First-principles data

DFT (PBE) gives the (10-11) surface plane of lonsdaleite (carbon) in P63/mmc (hydrogen-terminated film, 8.7 Å thick) a γ (relative to bulk and molecular H2) of -0.954 J/m^2.
DFT (PBEsol) gives the (11-20) surface of SnSiGe2 in R3m (4.1 Å film, hydrogen-capped) a γ (relative to bulk and molecular H2) of 0.274 J/m^2.
DFT-LDA gives SiGe (100) in C2/m (hydrogen-terminated film, 12.8 Å thick) (remark: doubtful: it includes the strain energy of another functional's geometry) a γ (relative to bulk and molecular H2) of 0.178 J/m^2.
optB86b-vdW predicts that the (001) surface of GeSi2 in C2/m (10.1 Å film, hydrogen-capped) (remark: doubtful: it includes the strain energy of another functional's geometry) has a γ (relative to bulk and molecular H2) of 0.536 J/m^2.
SevenNet-0 (machine-learned potential) gives hexagonal diamond elemental silicon (0001) (hydrogen-terminated film, 15.9 Å thick) a γ (relative to bulk and molecular H2) of -0.062 J/m^2.
DFT (PBE) predicts that the (0001) surface of 4H-Ge in P63/mmc (13.3 Å film, hydrogen-capped) has a γ (relative to bulk and molecular H2) of 0.278 J/m^2.
PET-MAD-S 1.6 (machine-learned potential) gives the (100) surface of SnSi2 in Imma (6.1 Å film, hydrogen-capped) a γ (relative to bulk and molecular H2) of 0.272 J/m^2.
PET-OMAD-S (machine-learned potential) gives Si3Ge2Sn (11-20) in P3m1 (hydrogen-terminated film, 6.0 Å thick) a γ (relative to bulk and molecular H2) of 0.195 J/m^2.
PET-OMat-S (machine-learned potential) gives wurtzite carborundum (10-10) (hydrogen-terminated film, 13.3 Å thick) a γ (relative to bulk and molecular H2) of -0.149 J/m^2.
SevenNet-l3i5 (machine-learned potential) predicts that the (010) surface of SiSn in Amm2 (12.7 Å film, hydrogen-capped) has a γ (relative to bulk and molecular H2) of 0.652 J/m^2.
PET-OMat-S (machine-learned potential) gives Sn2SiGe3 (010) in Cm (hydrogen-terminated film, 4.2 Å thick) a γ (relative to bulk and molecular H2) of 0.242 J/m^2.
DFT (PBE) predicts that the (110) surface plane of gray tin (elemental tin) (hydrogen-terminated film, 9.4 Å thick) has a γ (relative to bulk and molecular H2) of 0.473 J/m^2.
r2SCAN meta-GGA predicts that Si2GeSn (11-20) in P3m1 (hydrogen-terminated film, 8.2 Å thick) (remark: doubtful: it includes the strain energy of another functional's geometry) has a γ (relative to bulk and molecular H2) of 0.192 J/m^2.
DFT-LDA gives the (11-20) surface of SnSi2Ge3 in P3m1 (6.1 Å film, hydrogen-capped) (remark: doubtful: it includes the strain energy of another functional's geometry) a γ (relative to bulk and molecular H2) of 0.081 J/m^2.
DFT (PBE) gives zinc-blende SnGe (110) (hydrogen-terminated film, 6.6 Å thick) a γ (relative to bulk and molecular H2) of 0.386 J/m^2.
DFT-LDA predicts that Ge3Si (11-20) in P3m1 (hydrogen-terminated film, 7.9 Å thick) (remark: doubtful: it includes the strain energy of another functional's geometry) has a γ (relative to bulk and molecular H2) of 0.135 J/m^2.